Simulation summary

[optB88-vdW//rev-vdW-DF2] reaction AlI* → Al* + I* on Al/Cu-terminated θ-CuAl2(101) (remark: this method puts whole depositions too far uphill): surface reaction energy ΔE, each adsorbate in its own cell = -0.16 eV
[rev-vdW-DF2//r2SCAN+rVV10] Ru(10-10) with 4.4 F per nm² on its terrace, etch step *RuO + *F → RuOF(g) (the Ru is an adatom, and takes F from the terrace), 0.92 nm² cell (remark: not checked against measurements; its electronic state is in doubt; r2SCAN+rVV10's magnetism here may be an artefact; the open-shell product is less sure): reaction energy to the separated products = 5.37 eV, product desorption energy = 5.29 eV, desorption energy of the gaseous product from its lowest adsorbed form found = 5.98 eV
[RPBE//r2SCAN+rVV10] H-saturated diamond(100)-(2×1) dimer rows, one H per dimer atom, etch step (*C)2(*CH)CH + Br(g) → (*C)2(*CH)C• + HBr(g) (Br• taking H), cell area 1.01 nm² (remark: not checked against measurements; without the halogen atom's spin-orbit coupling): reaction energy from the separated reactants to the separated products = 0.56 eV
[optB88-vdW//rev-vdW-DF2] formation of cyclo[C(CH2CH3)CH2CH2CH2CH2]* and H* from cyclo[CH(CH2CH3)CH2CH2CH2CH2]* on the Rh(100) facet (remark: not checked against measurements): surface reaction energy ΔE, each adsorbate in its own cell = 0.17 eV
[rev-vdW-DF2] the reaction CCHCHCCO* → CCHCHC* + CO* on Pt(111) (remark: not checked against measurements): surface reaction energy ΔE, each adsorbate in its own cell = -0.71 eV
[optB88-vdW//rev-vdW-DF2] CH3CHCH2* dissociation to CH3CCH2* + H* on the HfN(100) surface exposing both Hf and N (remark: not checked against measurements): surface reaction energy ΔE, each adsorbate in its own cell = 0.14 eV
[r2SCAN+rVV10//rev-vdW-DF2] reaction Al(C2H5)(acac)* → Al(C2H5)* + acac* on Al/Cu-terminated η2-CuAl(001) (axes b < c < a), acac: acetylacetonate (remark: this method puts whole depositions too far uphill): surface reaction energy ΔE, each adsorbate in its own cell = 1.42 eV
[RPBE//r2SCAN+rVV10] F-terminated Si(100)-(2×1), one F per dimer atom, etch step (*Si)SiF3 + Cl(g) → *Si• + SiClF3(g) (Cl• breaking the last Si-Si back bond; once the site has reacted with 2 F2), cell area 1.18 nm² (remark: not checked against measurements; its electronic state is in doubt; without the halogen atom's spin-orbit coupling): E(adsorbed products) − E(separated reactants) = -2.88 eV
[HSE06-D3(BJ)//r2SCAN+rVV10] (010)-oriented β-Ga2O3 with a hydroxylated surface, 5.8 terminal and 5.8 bridge-bonded OH per nm², reaction O-H* + Ga(NMe2)3 → O-Ga(NMe2)2* + HNMe2 (first ligand exchange), surface supercell of 1.37 nm² (remark: not checked against measurements; a surface atom is also pulled from its site; other bonds change too): reaction energy from separated reactants to separated products = -1.71 eV, desorption energy of the gaseous product = -0.01 eV
[rev-vdW-DF2 on r2SCAN+rVV10 geometries] InGaZnO4 (amorphous), reaction Zn-O + HCl → Zn-Cl + H-O of one molecule with one Zn-O bond, one scissile bond of 1.92 Å picked for a low-energy TS, attacked Zn centre bearing 4 O, departing O bearing 2 Ga and 1 Zn at 122° and 123° to the scissile bond (remark: the same calculation in r2SCAN+rVV10 missed its lab check on reaction energies; a learned potential made the glass; other bonds change too; the search is unsure in glasses with a metal; the molecule falls apart with no barrier; the attacked bond doesn't fully break; the energy may include a settling of the glass): E(product) − E(empty glass) − E(free molecule) = -0.14 eV
[rev-vdW-DF2 on r2SCAN+rVV10 geometries] La2O3 (amorphous), reaction La-O + H2O → La-OH + H-O of one molecule with one La-O bond, for one 2.34 Å La–O linkage taken as typical, its attacked La having 7 bonds to O and its outgoing O bridging 4 La at 96°, 102° and 102° to the linkage (remark: the same calculation in r2SCAN+rVV10 missed its lab check on reaction energies; a learned potential made the glass; other bonds change too; the search is unsure in glasses with a metal; the attacked bond doesn't fully break; the search may have missed a lower form): E(product) − E(empty glass) − E(free molecule) = -0.31 eV
[rev-vdW-DF2] the reaction NH3* + F* → NH2* + HF* on Ir(100) (remark: not checked against measurements): surface reaction energy ΔE, each adsorbate in its own cell = 0.11 eV
[r2SCAN+rVV10//rev-vdW-DF2] the reaction SiH4* → SiH3* + H* on Si-terminated CoSi2(111) precovered with 0.7 iPr-dad per nm², 1.49 nm² cell, iPr-dad: 1,4-diisopropyl-1,4-diazabutadiene (remark: not checked against measurements): surface reaction energy ΔE, each adsorbate in its own cell = -1.39 eV
[rev-vdW-DF2//r2SCAN+rVV10] (101) face of α-cristobalite (SiO2) bearing 4.9 single silanols (≡Si–OH) per square nanometre, reaction O-H* + O-Mg(C5H5)* → (O)2Mg* + CpH (later ligand exchange; following O-H* + MgCp2 → O-Mg(C5H5)* + CpH; the grafted Mg is bonded to one O and one OH of the surface), simulation cell of area 1.63 nm² (remark: not checked against measurements; may be largely strain): reaction energy to the separated products = 0.67 eV, energy change to the adsorbed products, before desorption = -0.17 eV, desorption energy of the gas-phase product = 0.85 eV
[r2SCAN+rVV10//rev-vdW-DF2] reaction AlH(EtCp)* → Al(EtCp)* + H* on Al/Ru-terminated RuAl(110) (remark: this method puts whole depositions too far uphill; an adsorbate's ring lies on the surface, and has nearly left its metal; the slab's lower magnetic state isn't used): surface reaction energy ΔE, each adsorbate in its own cell = -0.17 eV
[r2SCAN+rVV10] I-terminated Ge(100)-(2×1), one I per dimer atom, etch step (*Ge)2(*GeI)GeI + H(g) → Ge-H-Ge, with the radical bridging the two atoms whose bond has parted (H• breaking the Ge-Ge dimer bond), cell area 1.28 nm² (remark: not checked against measurements; other bonds change too; the product isn't quite the equation's): reaction energy ΔE = E(product) − E(separated reactants), most favorable site found = -1.28 eV